Calculated properties

RPBE predicts that a C dangling bond on a C adatom above a subsurface second-layer C, back-bonded to three Si, near the interface of SiO2 with the polar (0001) and (000-1) faces of 4H-SiC (0.5 Å into the amorphous SiO2 from interface 1, the Si face, (0001), of 4H-SiC against SiO2, total charge 0, reaction: C• + H2 → C-H + H) (remark: one path at one site in one model; the same calculation in HSE06 missed its lab check) has a reaction energy for infinitely separated reactants and products of 0.13 eV. RPBE gives a dangling bond on an N atom bonded to three Ga, near Si3N4/polar-GaN interfaces (0.9 Å into the GaN from interface 2, the N face, (000-1), of GaN against Si3N4, total charge 0, reaction: N• + H2 → N-H + H) (remark: one path at one site in one model; an end point may not be fully relaxed; not checked against measurements) a reaction energy for infinitely separated reactants and products of -0.04 eV.